At the r²SCAN+rVV10 level, HgZn2Te2Se (Cmc21) shows a mass density of 6.53 g cm⁻³, an energy relative to competing phases of 47 meV/atom and a cohesive energy (E_coh) of 2.41 eV/atom.
At the r²SCAN+rVV10 level, Ba2La2O5 (Pnma) shows a mass density of 5.72 g cm⁻³, an energy relative to competing phases of 89 meV/atom and a cohesive energy (E_coh) of 6.27 eV/atom.
At the r2SCAN level, RuZn3 (I4/mmm) shows a mass density of 9.13 g cm⁻³, an energy relative to competing phases of -31 meV/atom, a cohesive energy (E_coh) of 2.85 eV/atom and an electronic DOS g(EF) of 0.20 per eV per atom.
According to r2SCAN, CaNiF6 (R-3) has a mass density of 3.45 g cm⁻³, an energy relative to competing phases of -95 meV/atom and a cohesive energy (E_coh) of 4.15 eV/atom.
At the r2SCAN level, HeSr6Pt21Ga36 (P-6) (no spin) shows a mass density of 10.51 g cm⁻³, a cohesive energy (E_coh) of 4.34 eV/atom and an electronic DOS g(EF) of 0.286 per eV per atom.
At the r2SCAN level, Ga5As3Te3 (Pmm2) shows a mass density of 5.43 g cm⁻³, an energy relative to competing phases of 19 meV/atom and a cohesive energy (E_coh) of 3.10 eV/atom.
According to r2SCAN, Sr3Pt (Pnma) (NM calculation) has a mass density of 5.01 g cm⁻³, a cohesive energy (E_coh) of 3.30 eV/atom and an electronic DOS g(EF) of 0.569 per eV per atom.
According to r2SCAN, MgAl2S4 (Imma) has a mass density of 2.64 g cm⁻³, an energy relative to competing phases of 44 meV/atom and a cohesive energy (E_coh) of 4.31 eV/atom.
At the r2SCAN level, AcMg3Zn2 (P6/mmm) shows a mass density of 5.03 g cm⁻³, an energy relative to competing phases of 12 meV/atom, a cohesive energy (E_coh) of 2.13 eV/atom and an electronic DOS g(EF) of 0.66 per eV per atom.
At the r²SCAN+rVV10 level, Sr3In7Sn4 (Immm) shows a mass density of 6.34 g cm⁻³, an energy relative to competing phases of 37 meV/atom, a cohesive energy (E_coh) of 3.12 eV/atom and an electronic DOS g(EF) of 0.36 per eV per atom.
At the r2SCAN level, MgCd4O5 (I-4) shows a mass density of 6.03 g cm⁻³, an energy relative to competing phases of 100 meV/atom and a cohesive energy (E_coh) of 3.51 eV/atom.
According to r2SCAN, LiHgAsO4 (Cmcm) has a mass density of 6.60 g cm⁻³, an energy relative to competing phases of 49 meV/atom and a cohesive energy (E_coh) of 3.66 eV/atom.
According to r2SCAN, NdRh2Sn4 (Pnma) has a mass density of 9.13 g cm⁻³, an energy relative to competing phases of -11 meV/atom and an electronic DOS g(EF) of 0.30 per eV per atom.
At the r2SCAN level, Fe2RhPt4Cu (P4mm) shows a mass density of 15.69 g cm⁻³, an energy relative to competing phases of 67 meV/atom, a cohesive energy (E_coh) of 5.41 eV/atom and an electronic DOS g(EF) of 0.57 per eV per atom.
At the rev-vdW-DF2 level, Si23CSe48 (C2) shows a mass density of 3.73 g cm⁻³ and an energy relative to competing phases of 53 meV/atom.
At the r²SCAN+rVV10 level, HgZn3Te4 (I-42m) shows a mass density of 6.36 g cm⁻³, an energy relative to competing phases of 5 meV/atom and a cohesive energy (E_coh) of 2.41 eV/atom.
At the r²SCAN+rVV10 level, ZrAsTe (Immm) shows a mass density of 6.84 g cm⁻³, an energy relative to competing phases of -12 meV/atom, a cohesive energy (E_coh) of 4.87 eV/atom and an electronic DOS g(EF) of 0.11 per eV per atom.
According to PBEsol, Ni2In-type Zr2Al has a mass density of 5.81 g cm⁻³, an energy relative to competing phases of 22 meV/atom and an electronic DOS g(EF) of 0.89 per eV per atom. Measurements on Zr2Al (phase not stated) find a density of 5.654 g/cm³ (X-ray density).
At the r2SCAN level, Ba4SrO5 (I4/m) shows a mass density of 5.81 g cm⁻³, an energy relative to competing phases of 15 meV/atom and a cohesive energy (E_coh) of 5.19 eV/atom.
According to r2SCAN, YZr3N (Pm-3m) has a mass density of 6.25 g cm⁻³, an energy relative to competing phases of 195 meV/atom, a cohesive energy (E_coh) of 5.83 eV/atom and an electronic DOS g(EF) of 0.95 per eV per atom.
According to r²SCAN+rVV10, CaHfSb2 (R-3m) has a mass density of 6.95 g cm⁻³, an energy relative to competing phases of -40 meV/atom, a cohesive energy (E_coh) of 4.53 eV/atom and an electronic DOS g(EF) of 0.18 per eV per atom.
According to r2SCAN, CaCu2SnSe4 (I-42m) has a mass density of 4.85 g cm⁻³, an energy relative to competing phases of 105 meV/atom and a cohesive energy (E_coh) of 3.65 eV/atom.
According to r2SCAN, CaMgS2 (P3m1) has a mass density of 2.27 g cm⁻³, an energy relative to competing phases of 138 meV/atom and a cohesive energy (E_coh) of 4.36 eV/atom.
According to r2SCAN, BiInTeO6 (P-31c) has a mass density of 7.32 g cm⁻³, an energy relative to competing phases of 22 meV/atom and a cohesive energy (E_coh) of 4.07 eV/atom.